When the gas-phase ligand-exchange reaction ZrF₄ + AlH(CH₃)₂ → ZrHF₃ + Al(CH₃)₂F is calculated with CCSD(T)//ωB97X-D3(BJ) (remark: not checked against measurements), the molar reaction enthalpy ΔrH at T = 298 K is 22.9 kJ mol⁻¹.

We ran r²SCAN-D4//PBE0-D3(BJ) on the gas-phase reaction La(OEt)3 → La(OH)(OEt)2 + C2H4 (remark: not checked against measurements) and found that its ΔH(298 K) of reaction is 66.3 kJ mol⁻¹.

When the gas-phase protolysis MoF6 + (CH3)3CNH2 → Mo((CH3)3CNH)F5 + HF is calculated with PW6B95-D3(BJ)//ωB97X-D3(BJ) (remark: the same calculation in ωB97M-V missed its lab check on transition metals' reaction enthalpies), the molar reaction enthalpy ΔrH at T = 298 K is -4.9 kJ mol⁻¹.

We ran CCSD(T)//PBE0-D3(BJ) on the gas-phase reaction TiCp2Me2 + HF → TiCpMe2F + CpH (remark: not checked against measurements) and found that its ΔH(298 K) of reaction is -21.6 kJ mol⁻¹.

We ran ωB97M-V//PBE0-D3(BJ) on the gas-phase reaction MoOCl4 → MoCl4 + O (remark: not checked against measurements; unsure, as CCSD(T) disagrees) and found that its enthalpy change for the reaction at 298 K is 424.9 kJ mol⁻¹.

We ran ωB97M(2)//PBE0-D3(BJ) on the gas-phase reaction La(iPrCp)3 + H2O → La(iPrCp)2(OH) + iPrCpH (remark: not checked against measurements) and found that its ΔH(298 K) of reaction is 56.9 kJ mol⁻¹.

We ran r²SCAN-D4//ωB97X-D3(BJ) on the bimolecular gas-phase addition step BCl₃ + MoOF₄ → Mo(BCl₂O)ClF₄ (remark: not checked against measurements) and found that its molar reaction enthalpy ΔrH at T = 298 K is -16.6 kJ mol⁻¹.

When the gas-phase ligand-exchange reaction In(CH₃)₃ + BCl₃ → In(CH₃)₂Cl + BCl₂CH₃ is calculated with PW6B95-D3(BJ)//ωB97X-D3(BJ) (remark: not checked against measurements), the molar reaction enthalpy ΔrH at T = 298 K is -105.0 kJ mol⁻¹.

When the gas-phase conversion of PtCl₂(CO)₂ to Pt(SiH₃)Cl(CO)₂ via silylation by Si₂H₆ with release of SiH₃Cl is calculated with PBE0-D3(BJ)//ωB97X-D3(BJ) (remark: not checked against measurements), the molar reaction enthalpy ΔrH at T = 298 K is -101.5 kJ mol⁻¹.

When the gas-phase reaction Ta(NtBu)(NEtMe)3 + SiH4 → Ta(NtBu)H(NEtMe)2 + SiH3(NEtMe) is calculated with ωB97M-V//PBE0-D3(BJ) (remark: not checked against measurements), the ΔH(298 K) of reaction is 47.3 kJ mol⁻¹, the Gibbs free energy change of the reaction at 298 K and 1 bar is 31 kJ mol⁻¹, the Gibbs free energy change of the reaction at 500 K and 1 bar is 18 kJ mol⁻¹ and the Gibbs free energy change of the reaction at 700 K and 1 bar is 6 kJ mol⁻¹.

We ran PBE0-D3(BJ)//ωB97X-D3(BJ) on the gas-phase ligand-exchange reaction MoF₅ + AlH₃ → MoHF₄ + AlH₂F (remark: not checked against measurements) and found that its molar reaction enthalpy ΔrH at T = 298 K is -94.6 kJ mol⁻¹.

We ran PW6B95-D3(BJ)//ωB97X-D3(BJ) on the gas-phase reaction H2O + cyclo[OSiH2OSiH2OSiH2OSiH2] → HOSiH2OSiH2OSiH2OSiH2OH (second reactant: a molecular model of a siloxane ring of four Si; surface modeled: silica) (remark: not checked against measurements) and found that its molar reaction enthalpy ΔrH at T = 298 K is -6.6 kJ mol⁻¹.